{"formula": "TlRbC2O6", "sg": "R-3, rhombohedral", "case": "neutral rubidium monovacancy (VRb), 40-atom cell, from the pure elements", "xc": "GGA-PBEsol", "defect formation energy [eV]": 4.84}
{"formula": "Al2Ga6Se5S3", "sg": "P3m1, trigonal", "case": "neutral selenium monovacancy (VSe) (site 4 of 5), 48-atom cell, from the pure elements", "xc": "LDA", "remark": "doubtful: it includes the strain energy of another functional's geometry", "defect formation energy [eV]": 2.77}
{"formula": "FeV3Hf2", "sg": "R-3m, rhombohedral", "case": "neutral hafnium monovacancy (v_Hf), 24-atom cell, from the pure elements", "xc": "SCAN", "remark": "doubtful: it includes the strain energy of another functional's geometry", "defect formation energy [eV]": 5.19}
{"formula": "HfSc2B6", "sg": "P6/mmm, hexagonal", "case": "neutral hafnium-on-scandium antisite defect (HfSc), 27-atom cell, from the pure elements", "xc": "PET-MAD-S 1.6 (machine-learned potential)", "defect formation energy [eV]": -0.49}
{"formula": "YIrZn4", "sg": "F-43m", "case": "neutral Zn vacancy, 24-atom cell, from the pure elements", "xc": "HSE", "remark": "doubtful: it includes the strain energy of another functional's geometry", "defect formation energy [eV]": 1.53}
{"formula": "SrPO3F", "sg": "P21/c", "case": "neutral Sr vacancy, 24-atom cell, from the pure elements", "xc": "GGA-PBEsol", "defect formation energy [eV]": 11.12}
{"formula": "Ba2Pt6BSb", "sg": "R-3m", "case": "neutral Ba vacancy, 30-atom cell, from the pure elements", "xc": "r²SCAN+SOC", "remark": "doubtful: it includes the strain energy of another functional's geometry", "defect formation energy [eV]": 3.76}
{"formula": "AlIr7", "sg": "Fm-3m, cubic", "case": "neutral iridium monovacancy (VIr) (next to 12 Ir), 32-atom cell, Al-rich", "xc": "optB88-vdW", "remark": "doubtful: it includes the strain energy of another functional's geometry", "defect formation energy [eV]": 2.07}
{"formula": "SnPtCa", "sg": "P31m, trigonal", "case": "neutral platinum monovacancy (VPt) (next to 6 Ca and 3 Sn), 27-atom cell, from the pure elements", "xc": "GGA-PBEsol", "defect formation energy [eV]": 1.65}
{"formula": "ZnNbTi2", "sg": "I4/mmm, tetragonal", "case": "neutral nitrogen at an interstitial site (N_i), 36-atom cell, from the pure elements", "xc": "GGA-PBEsol", "defect formation energy [eV]": -2.81}
{"formula": "SnPt9Zr2", "sg": "P4/mmm, tetragonal", "case": "neutral platinum monovacancy (VPt) (site 2 of 4), 24-atom cell, from the pure elements", "xc": "r²SCAN", "defect formation energy [eV]": 2.02}
{"formula": "TiZrGeSi3", "sg": "C222_1, orthorhombic", "case": "neutral zirconium-on-silicon antisite defect (ZrSi) (14-fold site), 36-atom cell, from the pure elements", "xc": "GGA-PBEsol", "defect formation energy [eV]": 1.15}
{"formula": "Sc4SiTe3", "sg": "P2/c, monoclinic", "case": "neutral scandium-on-tellurium antisite defect (ScTe) (site 2 of 3), 32-atom cell, from the pure elements", "xc": "HSE", "remark": "doubtful: it includes the strain energy of another functional's geometry", "defect formation energy [eV]": 5.13}
{"formula": "LaPtSn", "sg": "P31m", "case": "neutral Sn vacancy, 27-atom cell, from the pure elements", "xc": "GGA-PBEsol", "defect formation energy [eV]": 2.25}
{"formula": "Sn3HfS4Se4", "sg": "P3m1, trigonal", "case": "neutral selenium monovacancy (VSe) (site 1 of 4), 36-atom cell, from the pure elements", "xc": "PET-OMat-S+D3(BJ) (machine-learned potential)", "defect formation energy [eV]": 1.33}
{"formula": "Cr5KS8", "sg": "C2/m, monoclinic", "case": "neutral sulfur monovacancy (VS) (site 1 of 4), 28-atom cell, from the pure elements", "xc": "r²SCAN+rVV10", "remark": "not the ground state; doubtful: it includes the strain energy of another functional's geometry", "defect formation energy [eV]": 3.50}
{"formula": "Nb2HfSr3O9", "sg": "P4/mmm, tetragonal", "case": "neutral strontium monovacancy (VSr) (site 2 of 2), 30-atom cell, from the pure elements", "xc": "GGA-PBEsol", "defect formation energy [eV]": 2.64}
{"formula": "RhPd3Y2Ge4", "sg": "P-4m2, tetragonal", "case": "neutral palladium-on-germanium antisite defect (PdGe) (site 2 of 3), 40-atom cell, from the pure elements", "xc": "GGA-PBEsol", "defect formation energy [eV]": -0.05}
{"formula": "Al6Cu2CoRu", "sg": "P3m1, trigonal", "case": "neutral aluminum monovacancy (VAl) (site 4 of 6), 40-atom cell, from the pure elements", "xc": "GGA-PBEsol", "defect formation energy [eV]": 3.11}
{"formula": "Ta2CSi", "sg": "P63/mmc", "case": "neutral Ta interstitial, 32-atom cell, from the pure elements", "xc": "MACE-MPA-0 (machine-learned potential)", "defect formation energy [eV]": 1.96}
{"formula": "Sn2Pt4LaCa", "sg": "P-6m2, hexagonal", "case": "neutral lanthanum monovacancy (VLa), 32-atom cell, from the pure elements", "xc": "HSE", "remark": "doubtful: it includes the strain energy of another functional's geometry", "defect formation energy [eV]": 4.55}
{"formula": "SnZn4Au3Ba2", "sg": "C222, orthorhombic", "case": "neutral zinc-on-gold antisite defect (ZnAu) (4-fold site), 30-atom cell, from the pure elements", "xc": "GGA-PBEsol", "defect formation energy [eV]": 0.55}
{"formula": "Cd4Pt2Sr", "sg": "P4_2/mnm, tetragonal", "case": "neutral strontium monovacancy (VSr), 28-atom cell, from the pure elements", "xc": "r²SCAN", "defect formation energy [eV]": 3.67}
{"formula": "Al7Pd2Hf3", "sg": "C2/m, monoclinic", "case": "neutral hafnium monovacancy (VHf) (20-fold site), 36-atom cell, from the pure elements", "xc": "r²SCAN", "defect formation energy [eV]": 3.47}